1. AlN(0001) slab with a mixed top termination of 75% Al–NH2 and 25% Al–NH3, Br atom (no bond to the surface; accepting 3 H bonds from N) of reacted HBr (split into Br (with no bond to the surface) and H (on N)), adsorbed at a surface density of 1.00 × 10¹⁴ per cm²: r2SCAN on r2SCAN+rVV10 geometries (remark: the slab has an unscreened polarization field; other products may be lower) Bader charge of Br (ground state) -0.76 e, Bader charge of Br (with the core hole, counting its charge) 0.06 e, adsorbate's gain of Bader electrons with the core hole (which overstates the charge transfer) 0.18
2. non-crystalline In–Ga–Zn oxide with [In]:[Ga]:[Zn] = 1:3:6, Zn atom (bonded to 4 O; 3.12 Å from the defect) at interstitial H (charge -1; as a hydroxyl; nearest metals Zn at 2.5 Å, Ga at 2.5 Å, In at 2.6 Å, Zn at 2.6 Å and Zn at 2.9 Å): r²SCAN (remark: not checked against measurements; a learned potential made the glass; metals trap two of the electrons, and in HSE06 such forms are almost never as stable as charge +1; includes a lasting rearrangement of the glass; without the cell's charged background, about 0.2 eV higher per unit of positive charge; with the core hole its sign may differ) initial-state Zn 1s binding-energy shift (relative to its element's mean in the defect-free film) 0.12 eV, initial-state Zn 1s binding-energy shift (relative to the same atom without the defect) -0.01 eV
3. oxygen interstitial in low-density a-InGaZnO4 with a density of 5.53 g cm⁻³, site geometry at q = 0: peroxide, O(1)–Zn 1.96 Å, O(1)–In 2.13 Å, O(2)–In 2.18, 2.24, 2.33 Å: DD-PBE0 (remark: a learned potential made the glass; not checked against measurements, and a related check on crystals missed; a single hole may be bound too weakly; one site in one model; includes a lasting rearrangement of the glass) transition level below conduction band (0/-1) 0.32 eV, transition level below conduction band (-1/-2) 1.96 eV, transition level above valence band (0/-1) 3.35 eV, transition level above valence band (-1/-2) 1.71 eV
4. amorphous In-Ga-Zn oxide (In:Ga:Zn = 2:1:2), O atom (bonded to 1 In, 1 Ga and 1 Zn at 1.84 to 2.17 Å), defect-free, quenched sample 1: LAK on r2SCAN geometries (remark: such values missed their lab check; a learned potential made the glass) quadrupole coupling C_Q of ¹⁷O 3.36 MHz